| Crystal | System | Functional | Remark | Result |
|---|---|---|---|---|
| anatase TiO2 (100) (bulk I41/amd, free-standing slab, 8 cation layers) | 7 adsorbed H2O per face in a 2×1 cell (72 Å²) | r2SCAN+rVV10 | not checked against measurements | mean bond length in cation layer 1 (counted from the surface, mean of both faces) 1.932 Å; mean bond length in cation layer 2 (counted from the surface, mean of both faces) 1.949 Å; mean bond length in cation layer 3 (counted from the surface, mean of both faces) 1.943 Å; mean bond length in cation layer 4 (counted from the surface, mean of both faces) 1.945 Å |
| polar o-phase (Pca21) ZrO2 (100) film with 6 layers of metal ions and vacuum on both sides | bare slab, polar direction along c | r2SCAN+rVV10 | not checked against measurements | mean bond length in cation layer 1 (counted from the surface, mean of both faces) 2.056 Å; mean bond length in cation layer 2 (counted from the surface, mean of both faces) 2.119 Å; mean bond length in cation layer 3 (counted from the surface, mean of both faces) 2.133 Å |